DFT results

formula	space group	system	observed	functional	result
Co5Pd	P-3m1	-1.6% uniaxial strain along [1-100]	-	PBEsol	unit-cell parameter a 2.503 angstrom; length of lattice vector c 24.38 angstrom; D_calc 9.958 g/cm3; mean nearest-neighbour (NN) spacing 2.434 angstrom; d_min(Pd–first shell) 2.503 angstrom; largest Pd–ligand distance in the first coordination shell 2.856 angstrom
P	Cmce	-	a = 3.31 Å (A17, 293 K, on the paper's own axes), density = 2.69 g/cm³ (A17, 293 K)	PBE+D3(BJ)	unit-cell parameter a 3.316 angstrom; lattice constant b 10.19 angstrom; length of lattice vector c 4.179 angstrom; D_calc 2.916 g/cm3; mean nearest-neighbour (NN) spacing 2.223 angstrom